{"compound": "Zr3TiMn8", "space_group": "P3m1", "method": "r2SCAN", "shear modulus [GPa]": 81.0, "Young's modulus [GPa]": 184, "Poisson ratio": 0.14, "density [g/cm³]": 6.56, "hydrostatic bulk modulus [GPa]": 84.1, "universal anisotropy index": 0.01}
{"compound": "BaCrN2", "space_group": "#64", "method": "r2SCAN", "shear modulus [GPa]": 27.0, "Young's modulus [GPa]": 73.5, "Poisson ratio": 0.36, "density [g/cm³]": 5.56, "hydrostatic bulk modulus [GPa]": 87.6, "universal anisotropy index": 2.7}
{"compound": "CsH", "space_group": "#221", "method": "r²SCAN+rVV10", "shear modulus [GPa]": 12.3, "Young's modulus [GPa]": 29.2, "Poisson ratio": 0.19, "density [g/cm³]": 4.17, "hydrostatic bulk modulus [GPa]": 15.7, "universal anisotropy index": 1.8, "expt.": "bulk modulus = 14.2 GPa (8-coordinate, high-pressure phase); CsH (cubic, Fm-3m): density = 3.42 g/cm³ (298 K)"}
{"compound": "HfTa3V8", "space_group": "P3m1", "method": "r2SCAN", "shear modulus [GPa]": 33.6, "Young's modulus [GPa]": 95.4, "Poisson ratio": 0.42, "density [g/cm³]": 10.3, "hydrostatic bulk modulus [GPa]": 194, "universal anisotropy index": 0.24}
{"compound": "InCrSe3", "space_group": "#36", "method": "r²SCAN+rVV10", "shear modulus [GPa]": 19.3, "Young's modulus [GPa]": 49.8, "Poisson ratio": 0.29, "density [g/cm³]": 5.65, "hydrostatic bulk modulus [GPa]": 34.0, "universal anisotropy index": 3.8}
{"compound": "MnVTe4", "space_group": "#10", "method": "r²SCAN+rVV10", "shear modulus [GPa]": 15.2, "Young's modulus [GPa]": 39.4, "Poisson ratio": 0.30, "density [g/cm³]": 6.38, "hydrostatic bulk modulus [GPa]": 32.0, "universal anisotropy index": 1.3}
{"compound": "BaMg2Al2", "space_group": "#139", "method": "r2SCAN", "shear modulus [GPa]": 28.7, "Young's modulus [GPa]": 69.3, "Poisson ratio": 0.21, "density [g/cm³]": 2.89, "hydrostatic bulk modulus [GPa]": 39.3, "universal anisotropy index": 0.23}
{"compound": "MnPd3", "space_group": "#194", "method": "r2SCAN", "shear modulus [GPa]": 45.7, "Young's modulus [GPa]": 125, "Poisson ratio": 0.37, "density [g/cm³]": 10.4, "hydrostatic bulk modulus [GPa]": 161, "universal anisotropy index": 0.24}